First-principles data

## HfO2 (amorphous, 6.7 surface OH per nm²), C atom (in a molecule with no bond to the surface; bonded to H, N and C; one of 2 alike) of intact adsorbed pyrrole, coverage 0.84 per nm²
r2SCAN ΔSCF on r2SCAN+rVV10 geometries results
remark: its lab check passed, but had no case like this; one small patch, and a learned potential made the glass
C 1s core ionization energy (relative to the vacuum level of the surface with no adsorbate, calibrated using one experimental peak): 289.89 eV

## zinc-blende GaAs [F-43m], gallium-on-arsenic antisite neighboring an arsenic monovacancy, charge 0, spin 1/2, about C1 symmetry, nucleus: As with 4 Ga at 2.40 to 2.51 Å, 3.8 Å from the atom with the most spin
r2SCAN on HSE06 geometries results
quadrupole coupling constant e²qQ/h of ⁷⁵As: -33.6 MHz
Voronoi atomic spin population ρ: 0.057 electrons

## a-SiO2 terminated by OH at an areal density of 4.1 nm⁻², band of the O-H stretch of hydrogen-bonded OH bonded to Hf and Si (one mode per cell) at the reacting site after the step O-H* + (O)2Hf(NEtMe)2* → (O)3Hf(NEtMe)* + HNEtMe (earlier: Hf(NEtMe)4 binds at O-H and loses NEtMe as HNEtMe, then the grafted group loses NEtMe as HNEtMe to another O-H), 1.5 nm² cell
rev-vdW-DF2 results
remark: such values missed their lab check in r2SCAN+rVV10; one small patch, and a learned potential made the glass; the product may have lower forms
vibrational frequency in the harmonic approximation: 3431 cm^-1

## adsorbed SiH3N(CH3)2 on Si-terminated NbSi2(10-12) carrying 5.2 pre-adsorbed I per nm², 1.53 nm² cell
rev-vdW-DF2 results
remark: an adsorbed state may be short-lived
shortest N–Si bond length between adsorbate and surface: 2.01 Å
largest C-N bond length inside the adsorbate: 1.50 Å
r(N–Si) within the adsorbate: 1.86 Å
largest Si-H bond length inside the adsorbate: 1.49 Å

## wurtzite GaN, iron-for-gallium substitution neighboring a scandium-for-gallium substitution, charge 0, spin 5/2, about C1 symmetry, nucleus: Ga with 4 N at 1.94 to 1.95 Å, 3.16 Å from the atom with the most spin, mean of 2 alike
PBEsol on HSE06 geometries results
remark: the isotropic part lacks core polarization
⁶⁹Ga isotropic hyperfine coupling: 10.2 MHz
dipolar hyperfine coupling T(⁶⁹Ga) (A∥ = A_iso + 2T): 1.17 MHz

## RuSi [Pm-3m], Fe impurity, rich limits set by the pure elements or spontaneous vacancies, ignoring other compounds
r2SCAN meta-GGA results
remark: this method missed its lab check
equilibrium activation energy Q for diffusion via Si vacancies in the Ru-rich limit, measured from its lowest-energy site: 3.55 eV
equilibrium activation energy for diffusion by the Si vacancy mechanism, relative to its most stable site (Si-rich limit): 4.35 eV

## hydroxylated alpha-Al2O3 (0001) carrying 15.3 × 10¹⁴ bridging OH/cm², gain peak (mostly the O-H stretch of weakly hydrogen-bonded OH bonded to two Al; the higher in wavenumber of 2 such) in the infrared difference spectrum (after less before, reacting groups only, field normal to the surface, 20 cm-1 line width) of the step Ru(chd)(CO)3 → Ru(chd)(CO)2* + CO (chd = 1,3-cyclohexadiene), 1.4 nm² cell
r2SCAN+rVV10 results
remark: not checked against measurements; the product may have lower forms
IR band strength gained per cell, quoted for a single line with the same peak height: 26 km/mol

## (110)-oriented rutile TiO2 with a bare surface, reaction Ti(tfac)4* + 4 H* (on O) → Ti vacancy holding 4 H + Ti(tfac)4(g) (tfac = trifluoroacetylacetonate) at a top Ti atom (originally bonded to 5 O), 1.15 nm² cell
RPBE//r2SCAN+rVV10 results
remark: not checked against measurements; crowded by its periodic images; sensitive to the slab's thickness
E_des of the etch product: -2.17 eV

## gaseous AlCl2(dmae), name: dichloro(2-dimethylaminoethoxo)aluminium
G0W0@ωB97X-D3(BJ)//ωB97X-D3(BJ) results
remark: not checked against measurements
EB of occupied level 20 (numbered from the HOMO, degenerate levels grouped): 24.2 eV
EB of occupied level 21 (numbered from the HOMO, degenerate levels grouped): 24.3 eV
EB of occupied level 22 (numbered from the HOMO, degenerate levels grouped): 24.6 eV
EB of occupied level 23 (numbered from the HOMO, degenerate levels grouped): 30.0 eV
EB of occupied level 24 (numbered from the HOMO, degenerate levels grouped): 30.9 eV

## amorphous gallium zinc oxide with an atomic Ga:Zn ratio of 1:1, O atom (bonded to 2 Ga and 1 Zn at 1.82 to 1.93 Å), defect-free, quenched sample 4
r2SCAN with semicore states results
remark: such values missed their lab check; a learned potential made the glass
oxygen-17 quadrupolar coupling C_Q: 5.67 MHz

## Ta(CH3O)(CH3)2Cl2 + CH3OH → Ta(CH3O)2(CH3)Cl2 + CH4 (gas-phase protonolysis)
ωB97M-V//ωB97X-D3(BJ) results
remark: this method missed its lab check on activation energies
ΔH‡ (298 K, singlet path, vs. separated reactants): 12.1 kJ mol⁻¹

## NiAl [Pm-3m], In migration by the vacancy mechanism, starting from In on Ni's site and a vacancy of Ni, whose lowest pair has In moved to Al's site
PBEsol on r2SCAN geometries results
remark: not checked against measurements; the host rearranges differently round the pair and the lone vacancy
solute–vacancy binding energy (positive = attractive): 0.36 eV